Computed values

We ran rev-vdW-DF2//r2SCAN+rVV10 on H2O adsorbed on a full inhibitor layer of bis(dimethylamino)dimethylsilane (bound by SiMe2(NMe2)2 → SiC4H12N* + C2H6N*; 1.3 per nm²) on clean W(110) (1.48 nm² surface unit cell) (remark: r2SCAN+rVV10 missed its lab check on layers' densities and losses) and found that its E_ads of the molecule (negative = bound) is -0.20 eV.

When tetrakis(dimethylamido)hafnium adsorbed on a full inhibitor layer of butyltrihydroxysilane (bound by Si(nBu)(OH)3 + H* → SiC4H11O2* + H2O; 2.8 per nm²) on a-SiO₂ with a surface OH coverage of 4.1 per nm² (1.45 nm² surface unit cell) is calculated with optB88-vdW//r2SCAN+rVV10 (remark: not checked against measurements; one patch of a glass that a learned potential made; the slab has a lower form), the E_ads of the molecule (negative = bound) is -1.65 eV.

We ran rev-vdW-DF2//r2SCAN+rVV10 on MoCl5 adsorbed on a full inhibitor layer of butanoic acid (bound by nPrCOOH → C4H7O* + O* + ½ H2; 3.9 per nm²) on clean Mo(110) (1.54 nm² surface unit cell) (remark: not checked against measurements; the adsorbed precursor is ionized, so this holds only at about one per cell) and found that its E_ads of the molecule (negative = bound) is -1.00 eV.

We ran HSE06-D3(BJ)//r2SCAN+rVV10 on tricarbonyl(trimethylenemethane)ruthenium adsorbed on a full inhibitor layer of acetylacetone (enol) (bound by Hacac + OH* → C5H7O2* + H2O; 3.6 per nm²), less one molecule per cell, on amorphous Al2O3 with 7.2 OH per nm² (1.11 nm² cell) (remark: not checked against measurements; one patch of a glass that a learned potential made; the slab has a lower form) and found that its E_ads of the molecule (negative = bound) is -0.47 eV.

When B2H6 adsorbed on amorphous Si₃N₄ with 4.3×10¹⁴ cm⁻² NH₂ and 4.3×10¹⁴ cm⁻² NH (1.16 nm² surface unit cell) is calculated with ωB97M-V//r2SCAN+rVV10 (remark: not checked against measurements; one patch of a glass that a learned potential made; the slab has a lower form), the E_ads of the molecule (negative = bound) is -0.43 eV.

We ran r2SCAN+rVV10 on tetrakis(dimethylamido)hafnium adsorbed on a full inhibitor layer of hexanethiol (bound by HexSH → C6H13S* + ½ H2; 5.7 per nm²), less one molecule per cell, on clean Ru(0001) (1.57 nm² surface unit cell) (remark: not checked against measurements) and found that its E_ads of the molecule (negative = bound) is -0.71 eV.

We ran rev-vdW-DF2//r2SCAN+rVV10 on RuO4 adsorbed on a full inhibitor layer of acetylacetone (enol) (bound by Hacac → C5H7O2* + ½ H2; 2.7 per nm²), less one molecule per cell, on clean Cu(111) (1.48 nm² surface unit cell) (remark: not checked against measurements; the inhibitors move aside, over an unknown barrier) and found that its E_ads of the molecule (negative = bound) is -2.96 eV.

We ran r2SCAN+rVV10 on tricarbonyl(trimethylenemethane)ruthenium adsorbed on a full inhibitor layer of butylphosphonic acid (bound by BuPO3H2 → PC4H10O3* + ½ H2; 5.6 per nm²), less one molecule per cell, on TiN(100) (clean surface) (1.78 nm² surface unit cell) (remark: not checked against measurements) and found that its E_ads of the molecule (negative = bound) is -0.54 eV.

When chlorotrimethylsilane adsorbed on amorphous HfO2 with 6.7 OH per nm² (1.19 nm² cell) is calculated with ωB97M-V//r2SCAN+rVV10 (remark: not checked against measurements; one patch of a glass that a learned potential made), the E_ads of the molecule (negative = bound) is -0.94 eV.